Within MACE-MPA-0 (machine-learned potential), neutral V_B in NaSrBO₃ (space group P2₁/c) (48-atom supercell, elemental reference states) is found to have an energy of formation of 8.5 eV.
Within r²SCAN, neutral V_Ca (5-fold site) in Ca₃NbN₃ (space group Cmcm) (28-atom supercell, elemental reference states) is found to have an energy of formation of 3.8 eV.
Neutral Sn_Bi in Au₂Ag₂SnBi (space group I4mm) (30-atom supercell, elemental reference states) was studied in HSE06 (remark: doubtful: it includes the strain energy of another functional's geometry), where its energy of formation equals -0.2 eV.
Within PBEsol, neutral V_Pb (next to 6 S) in Pb₃S₂Se (space group P4/mmm) (24-atom supercell, elemental reference states) (remark: doubtful) is found to have an energy of formation of 2.6 eV.
Neutral V_S (next to 3 Hf) in HfSnS₂Te₂ (space group P3m1) (24-atom supercell, elemental reference states) was studied in HSE06+D3(BJ) (remark: doubtful: it includes the strain energy of another functional's geometry), where its energy of formation equals 5.1 eV.
Within r2SCAN+D4, a neutral P vacancy (site 3 of 7) in Ga3Al5P7As (space group R3m) (48-atom cell, from the pure elements) (remark: doubtful: it includes the strain energy of another functional's geometry) is found to have an energy of formation of 4.1 eV.
Within r²SCAN, a neutral Ge interstitial in Ca2FeIr4Ge3 (space group P-4m2) (30-atom cell, from the pure elements) (remark: not the ground state; doubtful) is found to have an energy of formation of 2.0 eV.
Neutral Al_Zn in NbZn₂Al (space group P4/mmm) (32-atom supercell, elemental reference states) was studied in r²SCAN, where its energy of formation equals -0.2 eV.
A neutral Al-on-Ge antisite in Co2AlGe (space group Fm-3m) (32-atom cell, from the pure elements) was studied in r²SCAN, where its energy of formation equals -1.2 eV.
Neutral Ga_Al (site 2 of 2) in ordered Ga₀.₅Al₀.₅As₀.₂₅Sb₀.₇₅ (space group P3m1) (32-atom supercell, elemental reference states) was studied in r2SCAN+SOC (remark: doubtful: it includes the strain energy of another functional's geometry), where its energy of formation equals 0.1 eV.
Neutral V_Au in Ti₂MoAu (space group Fm-3m) (32-atom supercell, elemental reference states) was studied in r²SCAN, where its energy of formation equals 2.6 eV.
Neutral V_Ru (site 1 of 3) in Sc₄Ru₃Pd (space group P4/mmm) (32-atom supercell, elemental reference states) was studied in PBEsol, where its energy of formation equals 1.7 eV.